DFT results

When Ge–Ge oxidation in GeF<sub>3</sub>–GeH<sub>3</sub> (Ge cluster model) by HO<sub>2</sub>⁻(aq) (extra explicit H2O: 3, etchant: 1 mol/L, reaction type: multistep oxidation) is calculated with r2SCAN-D4/SMD//B3LYP-D4 (remark: this method missed its lab check; the vibrations don't confirm a saddle), the Gibbs energy of the fifth transition state relative to the separated reactants (Ge-O forms and Ge-O breaks, 25 °C) is 20.4 kJ/mol.

When H<sub>3</sub>PO<sub>4</sub>-assisted hydrolysis of the Si–N bond of Si(OH)-NH at a corner of the Si<sub>4</sub>(NH)<sub>6</sub> cage (silicon nitride cluster model, other corners H-terminated) in aqueous solution (plus 3 explicit H2O, etchant conc. 1 M, proceeding associatively) is calculated with ωB97M-V/C-PCM//B3LYP-D4 (remark: this method missed its lab check; the vibrations don't confirm a saddle), the Gibbs energy change from the separated reactants to the fifth transition state (Si–O bond rupture) at 25 °C is 3.1 kJ/mol.

We ran ωB97M-V/C-PCM//B3LYP-D4 on H<sub>3</sub>PO<sub>4</sub>-assisted hydrolysis of the Si–N bond in the silicon nitride cluster model Si(NHSiH<sub>3</sub>)<sub>2</sub>(OH)-NHSiH<sub>3</sub> in aqueous solution (plus 3 explicit H2O, etchant conc. 1 M, proceeding associatively) (remark: this method missed its lab check; the vibrations don't confirm a saddle) and found that its Gibbs energy change from the separated reactants to the fifth transition state (Si–O bond rupture) at 25 °C is 52.4 kJ/mol.